Crystal & Space group & Case & Theory & Remark & Result & lab value \\
\hline
hafnium monocarbide & - & slab cut parallel to the (001) plane, about 12 Å thick, with niobium in place of the outermost hafnium & PBEsol & - & nearest-neighbor distance averaged over all atoms 2.177 Å; thickness d from the bottommost to the topmost atom 9.092 Å; nearest-neighbor distance between a substituted site and the rest of the film 2.031 Å & - \\
tetragonal thallium monoselenide & I4/mcm, No. 140 & (101) face, 8.1 Å slab & r2SCAN & - & surface energy 0.4 J/m2 & - \\
cobalt diiodide & P3̄m1, No. 164 & two-dimensional (2D) nanosheet, 1-layer slab & LDA & doubtful: it includes the strain energy of another functional's geometry & formation energy per atom -0.3 eV per atom & - \\
ordered Hg₀.₂₅Mg₀.₇₅S₀.₅Te₀.₅ & P1, No. 1 & - & MACE-MPA-0+D3(BJ) (machine-learned potential) & - & atomic volume 28 Å³ per atom & - \\
ordered Ge₀.₅Si₀.₅O₂ & I4₁md, No. 109 & - & HSE06@PBE & - & calculated minimum direct energy gap 4.590 eV & - \\
ordered InP₀.₅Sb₀.₅ & - & slab cut parallel to the (112̄0) plane, parent-cubic {110} orientation, thickness of about 9 Å, with replacement of the outermost antimony by bismuth & revPBE+D3(BJ) & - & conduction band minimum below the vacuum level 3.6 eV & - \\
Cl₆CsRbSn & F4̄3m, No. 216 & - & PW91 & doubtful: it includes the strain energy of another functional's geometry & alloy formation enthalpy from the Fm3̄m parent compounds Rb₂SnCl₆ and Cs₂SnCl₆ -4.107 meV atom⁻¹ & - \\
cadmium(II) selenide & - & slab cut parallel to the (110) plane, thickness: approx. 8 Å & PBEsol & - & work function Φ 5.0 eV & - \\
CGe₃ & P4̄m2, No. 115 & - & GFN1-xTB (tight binding) & - & mean density of states in a window of roughly ±0.4 eV centred on EF 0.084 states/eV per atom; Hill shear modulus 46.77 GPa; E_Hill 120.6 GPa; ΔE_mix vs. Fd3̄m C and Fd3̄m Ge 783.0 meV atom⁻¹; νH 0.290; longitudinal wave speed cL in a polycrystal 5.501 km s⁻¹ & - \\
lead difluoride & R3̄m, No. 166 & neutral lead vacancy defect (VPb), -3% biaxial strain in the (111) plane, 24-atom supercell & HSE06@PBE & - & calculated largest gap near EF 3.057 eV; calculated HOMO-LUMO gap 2.156 eV & undoped PbF2 (phase not stated): band gap 5.8 eV (300 K) \\
FeNiTe2 & P-3m1 & (11-20) surface, 5.8 Å film & PBE & doubtful & work function Φ 4.4 eV & - \\
wurtzite gallium(III) phosphide & - & (112̄0) face, 3.9 Å slab & PBE & - & surface energy 0.5 J/m2 & GaP (zinc-blende, F-43m): surface energy 1.9 J/m² ((110) face) \\
BrPTi & - & two-dimensional (2D) nanosheet & LDA & doubtful & ionisation energy 5.5 eV & - \\
zinc-blende InSb & F-43m & neutral Sb vacancy, 32-atom cell, In-rich & PBE+D3(BJ) & doubtful: it includes the strain energy of another functional's geometry & defect formation energy 2.4 eV & - \\
ordered Mg₀.₅Zn₀.₅SiO₃ & R3, No. 146 & - & PBE+D3 & - & calculated band gap Eg 4.5 eV & - \\
CGe₂K₂S & P3m1, No. 156 & (112̄0) face, 7.0 Å slab & PBE+D3(BJ) & - & conduction band minimum below the vacuum level 1.2 eV & - \\
TiTaNbAl9 & Fmm2 & In substituting for Al (next to 8 Al, 2 Ta and 2 Ti), 11.1% In & r2SCAN & - & lattice constant a 5.464 Å; b 8.681 Å; c-axis lattice parameter 16.40 Å; mean dopant-site bond length (CN = 12) 2.869 Å; relative variation of the volume per atom 3.479 % & - \\
HfO₄Sn & F4̄3m, No. 216 & neutral hafnium vacancy defect (VHf), supercell size: 24 atoms, reference: pure elements & PBE & - & defect formation energy 17.6 eV & - \\
tin monocarbide & P6₃mc, No. 186 & neutral tin vacancy defect (VSn) (site 1 of 2), +0.8% biaxial strain in the (0001) plane, 32-atom supercell & PBEsol & doubtful & net spin magnetic moment per cell 0.111 Bohr magnetons; largest on-site spin moment 0.403 Bohr magnetons & - \\
Fe3Co2Ni & Cmmm & neutral Co vacancy, 24-atom cell, from the pure elements & PET-OMat-S (machine-learned potential) & - & defect formation energy 1.4 eV & - \\
ordered Sc₀.₅Ga₀.₅N & Cm, No. 8 & ε_biaxial = +1%, strain plane (112̄0) & PBE & - & lattice constant a 5.932 Å; b 3.363 Å; c-axis lattice parameter 5.366 Å & - \\
tetragonal SiS2 & I-42d & (110) surface, 5.7 Å film & LDA & - & surface energy 0.8 J/m2 & - \\
osmium(VI) oxide & Pm3̄m, No. 221 & nitrogen atom occupying an oxygen lattice site (NO), site fraction 1/24 & PBEsol & doubtful: it includes the strain energy of another functional's geometry & substitutional energy 2.5 eV & - \\
Co₃In₂S₂ & R3̄m, No. 166 & neutral indium-on-cobalt antisite defect (InCo), cell size N_atoms = 28 & PBE & - & mean density of states in a window of roughly ±0.4 eV centred on EF 0.554 states/eV per atom & - \\